First-principles data

Calculations on the gas-phase reaction Cu(nacnac)(NCMe) → Cu(nacnac) + MeCN (NCMe: acetonitrile, nacnac: N,N'-dimethyl-2,4-pentanediiminato) with CCSD(T)//PBE0-D3(BJ) yield a BDE at 298 K of 76.1 kJ mol⁻¹.